* CsV2Br6 [C2/m]: r2SCAN+U+rVV10 states at the Fermi level per eV per atom of its element (V 3d) 1.50, states at the Fermi level per eV per atom of its element (Br 4p) 0.11
* LaCu2Ag [Cmcm]: DFT-r2SCAN states at the Fermi level per eV per atom of its element (La 5d) 0.93, states at the Fermi level per eV per atom of its element (La 4f) 0.10, states at the Fermi level per eV per atom of its element (Cu 3d) 0.067, states at the Fermi level per eV per atom of its element (Ag 4d) 0.034
* LaRu2Al3 [Cmcm]: DFT-r2SCAN states at the Fermi level per eV per atom of its element (La 5d) 0.74, states at the Fermi level per eV per atom of its element (La 4f) 0.084, states at the Fermi level per eV per atom of its element (Ru 4d) 0.93, states at the Fermi level per eV per atom of its element (Al 3p) 0.29
* CaNi4Ga4 [P42/nmc]: DFT-r2SCAN states at the Fermi level per eV per atom of its element (Ca 3d) 0.35, states at the Fermi level per eV per atom of its element (Ni 3d) 0.74, states at the Fermi level per eV per atom of its element (Ga 4s) 0.074, states at the Fermi level per eV per atom of its element (Ga 4p) 0.38
* MnPt4CuGa2 [P4/mmm]: DFT-r2SCAN states at the Fermi level per eV per atom of its element (Mn 3d) 0.27, states at the Fermi level per eV per atom of its element (Pt 5d) 0.24, states at the Fermi level per eV per atom of its element (Cu 3d) 0.14, states at the Fermi level per eV per atom of its element (Ga 4s) 0.066, states at the Fermi level per eV per atom of its element (Ga 4p) 0.26
* W2Rh5Pt5 [C2/m]: DFT-r2SCAN states at the Fermi level per eV per atom of its element (W 5d) 0.49, states at the Fermi level per eV per atom of its element (Rh 4d) 0.98, states at the Fermi level per eV per atom of its element (Pt 5d) 0.57
* MgPt7Sb2 [I4/mmm]: DFT-r2SCAN states at the Fermi level per eV per atom of its element (Pt 5d) 0.38, states at the Fermi level per eV per atom of its element (Sb 5s) 0.050, states at the Fermi level per eV per atom of its element (Sb 5p) 0.35
* BaZn2GaGe [I4mm]: DFT-r2SCAN states at the Fermi level per eV per atom of its element (Ba 5d) 0.40, states at the Fermi level per eV per atom of its element (Zn 3d) 0.013, states at the Fermi level per eV per atom of its element (Ga 4s) 0.027, states at the Fermi level per eV per atom of its element (Ga 4p) 0.52, states at the Fermi level per eV per atom of its element (Ge 4s) 0.025, states at the Fermi level per eV per atom of its element (Ge 4p) 0.39
* Ca2NiPt4Sb3 [P-4m2]: DFT-r2SCAN states at the Fermi level per eV per atom of its element (Ca 3d) 0.29, states at the Fermi level per eV per atom of its element (Ni 3d) 0.98, states at the Fermi level per eV per atom of its element (Pt 5d) 0.33, states at the Fermi level per eV per atom of its element (Sb 5s) 0.036, states at the Fermi level per eV per atom of its element (Sb 5p) 0.40
* Mn3Zn7 [C2/m]: DFT-r2SCAN states at the Fermi level per eV per atom of its element (Mn 3d) 0.69, states at the Fermi level per eV per atom of its element (Zn 3d) 0.009
* Ni6InTe2 [I4mm]: DFT-r2SCAN states at the Fermi level per eV per atom of its element (Ni 3d) 0.59, states at the Fermi level per eV per atom of its element (In 5s) 0.040, states at the Fermi level per eV per atom of its element (In 5p) 0.11, states at the Fermi level per eV per atom of its element (Te 5s) 0.018, states at the Fermi level per eV per atom of its element (Te 5p) 0.38
* Sr2SnGe [Amm2]: DFT-r2SCAN states at the Fermi level per eV per atom of its element (Sr 4d) 0.35, states at the Fermi level per eV per atom of its element (Sn 5s) 0.027, states at the Fermi level per eV per atom of its element (Sn 5p) 0.19, states at the Fermi level per eV per atom of its element (Ge 4s) 0.032, states at the Fermi level per eV per atom of its element (Ge 4p) 0.21
* MgRuBi [I4/mmm]: DFT-r2SCAN states at the Fermi level per eV per atom of its element (Ru 4d) 0.91, states at the Fermi level per eV per atom of its element (Bi 6s) 0.007, states at the Fermi level per eV per atom of its element (Bi 6p) 0.35
* La2Pd9Ga [Cmmm]: DFT-r2SCAN states at the Fermi level per eV per atom of its element (La 5d) 0.33, states at the Fermi level per eV per atom of its element (La 4f) 0.039, states at the Fermi level per eV per atom of its element (Pd 4d) 0.31, states at the Fermi level per eV per atom of its element (Ga 4s) 0.058, states at the Fermi level per eV per atom of its element (Ga 4p) 0.47
* La6CP2S3 [C2/m]: r2SCAN+rVV10 states at the Fermi level per eV per atom of its element (La 5d) 0.48, states at the Fermi level per eV per atom of its element (La 4f) 0.063, states at the Fermi level per eV per atom of its element (C 2p) 0.093, states at the Fermi level per eV per atom of its element (P 3p) 0.066, states at the Fermi level per eV per atom of its element (S 3p) 0.047
* ScCo2ZnGe2 [P-3m1]: DFT-r2SCAN states at the Fermi level per eV per atom of its element (Sc 3d) 0.52, states at the Fermi level per eV per atom of its element (Co 3d) 0.98, states at the Fermi level per eV per atom of its element (Zn 3d) 0.019, states at the Fermi level per eV per atom of its element (Ge 4s) 0.026, states at the Fermi level per eV per atom of its element (Ge 4p) 0.26
* ScMn2BC [Cmcm]: DFT-r2SCAN states at the Fermi level per eV per atom of its element (Sc 3d) 0.25, states at the Fermi level per eV per atom of its element (Mn 3d) 0.67, states at the Fermi level per eV per atom of its element (B 2p) 0.20, states at the Fermi level per eV per atom of its element (C 2p) 0.14
* Ti4Zn3Ga [Pmmm]: DFT-r2SCAN states at the Fermi level per eV per atom of its element (Ti 3d) 0.73, states at the Fermi level per eV per atom of its element (Zn 3d) 0.013, states at the Fermi level per eV per atom of its element (Ga 4s) 0.006, states at the Fermi level per eV per atom of its element (Ga 4p) 0.19
* Sc2MnAl3 [R-3m]: DFT-r2SCAN states at the Fermi level per eV per atom of its element (Sc 3d) 0.94, states at the Fermi level per eV per atom of its element (Mn 3d) 0.52, states at the Fermi level per eV per atom of its element (Al 3p) 0.20
* ZrNi5P2 [Immm]: DFT-r2SCAN states at the Fermi level per eV per atom of its element (Zr 4d) 0.73, states at the Fermi level per eV per atom of its element (Ni 3d) 0.84, states at the Fermi level per eV per atom of its element (P 3p) 0.36
* Ti2Pd3Pt [Cmmm]: DFT-r2SCAN states at the Fermi level per eV per atom of its element (Ti 3d) 0.86, states at the Fermi level per eV per atom of its element (Pd 4d) 0.17, states at the Fermi level per eV per atom of its element (Pt 5d) 0.18
* Ba2CaPt9 [R-3m]: DFT-r2SCAN states at the Fermi level per eV per atom of its element (Ba 5d) 0.15, states at the Fermi level per eV per atom of its element (Ca 3d) 0.085, states at the Fermi level per eV per atom of its element (Pt 5d) 0.66
* CrNb2Se4 [C2/m]: DFT-r2SCAN states at the Fermi level per eV per atom of its element (Cr 3d) 0.32, states at the Fermi level per eV per atom of its element (Nb 4d) 0.67, states at the Fermi level per eV per atom of its element (Se 4p) 0.096
* Y4ZnS3 [I4/mmm]: DFT-r2SCAN states at the Fermi level per eV per atom of its element (Y 4d) 0.44, states at the Fermi level per eV per atom of its element (Zn 3d) 0.009, states at the Fermi level per eV per atom of its element (S 3p) 0.046